DFT results

(010) orthorhombic ZnTe surface in No. 59, 6.6 Å film by HSE06 => ionisation energy 5.80 eV [observed: ZnTe (F-43m): ionisation energy 5.79 eV]
monoclinic In2TeSe in No. 8, Sb substituting for Se (Sb_Se), 1 in 9 by HSE06+D3(BJ) => calculated widest band gap in the vicinity of the Fermi level 0.664 eV, calculated highest occupied to lowest unoccupied eigenvalue gap 0.000 eV
tetragonal Ga2TeSe4 in No. 87 by PBEsol+D3(BJ) => bulk modulus B_0 34 GPa
trigonal V3Ag2SbS6 in No. 157, P substituting for S (P_S) (3-fold site), 1 in 18 by PBEsol => N(E) within ~0.4 eV of E_F 0.536 states/eV per atom
(010) monoclinic InGa2Al2Sb5 surface in No. 8, 8.8 Å film by PBEsol => ionisation energy 4.70 eV
tetragonal TaNb2O6 in No. 136 by PBEsol => volume per atom 11.7 Å³ per atom
(100) tetragonal Cu3Sn surface in No. 139, 5.7 Å film by HSE06 => vacuum work function 4.46 eV
CoNi2Zn in R-3m, (10-10) surface, 5.1 Å film by PBEsol => net magnetization 0.68 μB per atom